DFT results

α-CuInSe2, temperature: 300; HSE; lattice part of the thermal conductivity parallel to c at 300 K (Boltzmann transport theory, HSE06 hybrid DFT) 7.21 W/m-K; vs measured: thermal conductivity 3.7 W/(m K) (298 K)
Al2Ti2GeO9 (R-3c), temperature: 300; HSE; lattice part of the thermal conductivity parallel to c at 300 K (Boltzmann transport theory, HSE06 hybrid DFT) 10.14 W/m-K
GaSbO4 (I4_1md), temperature: 300; HSE; lattice part of the thermal conductivity parallel to c at 300 K (Boltzmann transport theory, HSE06 hybrid DFT) 28.60 W/m-K
Ag2CuAsS4 (I-42m), temperature: 300; HSE; lattice part of the thermal conductivity parallel to c at 300 K (Boltzmann transport theory, HSE06 hybrid DFT) 0.70 W/m-K
SnGe4Si2 (P-1), temperature: 300; HSE; lattice part of the thermal conductivity parallel to c at 300 K (Boltzmann transport theory, HSE06 hybrid DFT) 26.63 W/m-K
ScCuZnP2 (P3m1), temperature: 300; HSE; lattice part of the thermal conductivity parallel to c at 300 K (Boltzmann transport theory, HSE06 hybrid DFT) 3.06 W/m-K
Si2AsP (P-6m2), temperature: 300; HSE06+D3; lattice part of the thermal conductivity parallel to c at 300 K (Boltzmann transport theory, HSE06 hybrid DFT) 2.88 W/m-K
HfZr2Ta2O11 (C2), temperature: 300; HSE; lattice part of the thermal conductivity parallel to c at 300 K (Boltzmann transport theory, HSE06 hybrid DFT) 2.59 W/m-K
Y5Bi2O6F9 (Pc), temperature: 300; HSE; lattice part of the thermal conductivity parallel to c at 300 K (Boltzmann transport theory, HSE06 hybrid DFT) 1.72 W/m-K
SiPS (Pnma), temperature: 300; HSE; lattice part of the thermal conductivity parallel to c at 300 K (Boltzmann transport theory, HSE06 hybrid DFT) 6.48 W/m-K
CaAl2Si2As2 (R-3m), temperature: 300; HSE; lattice part of the thermal conductivity parallel to c at 300 K (Boltzmann transport theory, HSE06 hybrid DFT) 12.71 W/m-K
GeSi3C4 (I-42m), temperature: 300; HSE; lattice part of the thermal conductivity parallel to c at 300 K (Boltzmann transport theory, HSE06 hybrid DFT) 191.34 W/m-K
InAl3N4 (P-43m), temperature: 300; HSE; lattice part of the thermal conductivity parallel to c at 300 K (Boltzmann transport theory, HSE06 hybrid DFT) 103.14 W/m-K
kyanite (Al2SiO5), temperature: 300; HSE; lattice part of the thermal conductivity parallel to c at 300 K (Boltzmann transport theory, HSE06 hybrid DFT) 23.06 W/m-K; vs measured: thermal conductivity 14.2 W/(m K) (kyanite, polycrystal, 298 K)
NaLiBaGa2O2N2 (P2/m), temperature: 300; HSE; lattice part of the thermal conductivity parallel to c at 300 K (Boltzmann transport theory, HSE06 hybrid DFT) 3.26 W/m-K
KGa5SnAsP5 (P3m1), temperature: 300; HSE; lattice part of the thermal conductivity parallel to c at 300 K (Boltzmann transport theory, HSE06 hybrid DFT) 1.70 W/m-K
Be2GeS4 (I-42m), temperature: 300, grain: 20; HSE; lattice part of the thermal conductivity parallel to c at 300 K (Boltzmann transport theory, HSE06 hybrid DFT) 33.49 W/m-K
Ba2ZnAs2 (Ibam), temperature: 300; HSE; lattice part of the thermal conductivity parallel to c at 300 K (Boltzmann transport theory, HSE06 hybrid DFT) 1.56 W/m-K
Hf2Ti3GeO12 (P-1), temperature: 300; HSE; lattice part of the thermal conductivity parallel to c at 300 K (Boltzmann transport theory, HSE06 hybrid DFT) 2.44 W/m-K
AlAsO4 (Cmmm), temperature: 300; HSE; lattice part of the thermal conductivity parallel to c at 300 K (Boltzmann transport theory, HSE06 hybrid DFT) 70.04 W/m-K
AlTi2AsO8 (C222), temperature: 300; HSE; lattice part of the thermal conductivity parallel to c at 300 K (Boltzmann transport theory, HSE06 hybrid DFT) 19.63 W/m-K
CoBO3 (R-3c), temperature: 300; HSE; lattice part of the thermal conductivity parallel to c at 300 K (Boltzmann transport theory, HSE06 hybrid DFT) 66.18 W/m-K
ZrSnO4 (Cmmm), temperature: 300; HSE; lattice part of the thermal conductivity parallel to c at 300 K (Boltzmann transport theory, HSE06 hybrid DFT) 40.74 W/m-K
CuAlSi2As4 (I-4), temperature: 300; HSE; lattice part of the thermal conductivity parallel to c at 300 K (Boltzmann transport theory, HSE06 hybrid DFT) 26.92 W/m-K